Simulation summary

Cl on O's site in Au2(Se2O5)(SeO3)2 (space group C2/c) (site 8f at 0.13 0.05 0.75, in equilibrium with the phases into which the crystal would decompose) was studied in r2SCAN with HSE06 band edges (remark: further charges may be stable), where its formation energy at the VBM for charge state +1 equals -0.17 eV. N_B in orthorhombic Mg₈B₅N₁₀I (space group Imma, No. 74) (Wyck. 8h, x/a = 0, y/b = 0.04, z/c = 0.65, allowed chemical potentials that minimize the defect's E_f) was studied in r2SCAN with HSE06 band edges (remark: further charges may be stable), where its formation energy at the VBM for charge state +2 equals 0.07 eV. A vanadium-for-Nb substitution in monoclinic aluminum niobate (space group C2/m, No. 12) (Δμ at the growth limit of lowest defect ΔHf) was studied in r2SCAN with HSE06 band edges, where its formation energy at the VBM for charge state +1 equals -0.55 eV, its formation energy at the VBM for charge state 0 equals 0.30 eV, its formation energy at the VBM for charge state -1 equals 3.91 eV and its formation energy at the VBM for charge state -2 equals 8.80 eV. Ta_Zn in orthorhombic Zn₂TaN₃ (space group Cmc2₁, No. 36) (μi fixed by the host's decomposition phases) was studied in r2SCAN with HSE06 band edges, where its formation energy at the VBM for charge state +1 equals 0.30 eV. Within r2SCAN+rVV10 with HSE06 band edges, Se vacancy in La4N2Se3 (space group C2/c) (site 4e at 0 0.4 0.25, in the growth that favours it most) (remark: further charges may be stable) is found to have a formation energy at the VBM for charge state 0 of 0.76 eV. Nb on Mo's site in Pr2MoB2O9 (space group P-1) (in the growth that favours it most) was studied in r2SCAN with HSE06 band edges, where its formation energy at the VBM for charge state +2 equals -0.14 eV, its formation energy at the VBM for charge state 0 equals 2.46 eV and its formation energy at the VBM for charge state -1 equals 3.51 eV. Within r2SCAN with HSE06 band edges, Ge_Zr in tetragonal Zr₃GeO₈ (space group I4̄2m, No. 121) (defect at 4d (0, 0.5, 0.25), synthesis conditions under which it forms most readily) (remark: further charges may be stable) is found to have a formation energy at the VBM for charge state +3 of -1.47 eV, a formation energy at the VBM for charge state +2 of -0.68 eV, a formation energy at the VBM for charge state 0 of 0.63 eV, a formation energy at the VBM for charge state -1 of 5.65 eV and a formation energy at the VBM for charge state -2 of 9.59 eV. Within r2SCAN with HSE06 band edges, Cl on O's site in SrCu2O4 (space group I41/a) (in equilibrium with the phases into which the crystal would decompose) (remark: further charges may be stable) is found to have a formation energy at the VBM for charge state +1 of 0.80 eV.